With HISS, we obtain for a (001)-oriented film of calcium magnesium sulfide (CaMgS2) (thickness ≈ 8 Å, indices referred to the ordered cell) a calculated band gap of 4.63 eV. With DD-RSH-CAM, we obtain for V substituting for Si (site 5 of 5) in CaSi2O5 [P-1] (1 in 8) a calculated widest gap near the Fermi level of 6.827 eV, a calculated gap between filled and empty levels of 6.827 eV, a net spin moment of the cell of 1 μB and a largest spin moment on one atom of 0.986 μB. With PBEsol+SOC, we obtain for a Co_Hf center in t-HfO2 (25% Co doping) (remark: doubtful: the moment doesn't fit the electron count, so bands are partly filled on this k-mesh) a net spin moment of the cell of 4.873 μB, a largest spin moment on one atom of 3.038 μB and a largest orbital moment on one atom, in size of 0.045 μB. Calculations on Cd2Zn3Hg3S6Se2 [#1] with MACE-MPA-0 (machine-learned potential) yield a volume of 25.0 Å³ per atom.